Computed values

## CaHfSb2 [R-3m]
r2SCAN+rVV10 results
formation energy: -0.9 eV atom⁻¹

## (001)-oriented MoNb₂Hf surface [Immm]
r2SCAN results
surface energy γ: 2.4 J/m^2

## Ti₄CN₃ [R3̄m], dilute V solute
r2SCAN results
solution enthalpy ΔH_sol of vanadium: -0.86 eV
enthalpy of solution of V at saturation: 0.35 eV
volume change per V solute atom: -1.9 Å^3

## Sc4Sb2O [I4/mmm]
r2SCAN+rVV10 results
shear modulus G: 44 GPa
elastic modulus (E): 113 GPa

## Fe₂TaB₂ [I4/mmm]
r2SCAN+rVV10 results
elongation of the equilibrium crystal shape: 1.04
flatness of the equilibrium crystal habit: 1
dominant facet family's share of the equilibrium crystal shape (ECS) area: 48 %
mean surface energy of the equilibrium morphology: 3.259 J/m^2
E_form (5 nm NP): -0.207 eV atom⁻¹
equilibrium crystal shape (ECS) sphericity Ψ: 0.95

## K2TiSi3O9 [P63/m]
r2SCAN+rVV10 results
bulk modulus K: 84 GPa

## AlInHgTe₄ [I4̄]
r2SCAN+rVV10 results
cell volume per atom: 34 Å³/atom

## HfCuCsSe₃ [Cmcm]
r2SCAN+rVV10 results
cell volume per atom: 26 Å³/atom